ZrSiO4 (I4_1/amd), Ni-on-Si substitution (NiSi)
functional: DFT-HSE06
closest nickel–oxygen distance, charge state -2: 1.84 angstrom
off-center displacement of Ni (charge state -2): 0.11 angstrom
closest nickel–oxygen distance, charge state -3: 1.90 angstrom
off-center displacement of Ni (charge state -3): 0.04 angstrom